First-principles data

CuPb2As3 (space group Cc) was studied in HISS+SOC, where its theoretical bandgap energy equals 0.00 eV.